Simulation summary

| Formula | Symmetry | Theory | Magnetic moment per atom [μ_B/atom] |
|---|---|---|---|
| cryolite-type Na3ScCl6 | - | r2SCAN+rVV10 | 0.00 |
| monoclinic La2O(CN2)2 | C2/c, no. 15 | r²SCAN | 0.00 |